α-cristobalite SiO₂(101) with 4.9 Si-H per 100 Å², etch step (*O)3SiH + HF(g) + H2O(g) → (*O)2SiHF + *OH + H2O(g) (HF breaking the Si-O back bond, with H2O as the proton's relay), 1.63 nm² supercell | HSE06-D3(BJ)//r²SCAN+rVV10 (remark: r2SCAN+rVV10 missed its lab check on barriers) | barrier height ΔE‡ above the adsorbed pre-reaction complex 0.95 eV | TS energy relative to isolated reactants 0.19 eV | E(TS) − E(adsorbed products) 0.54 eV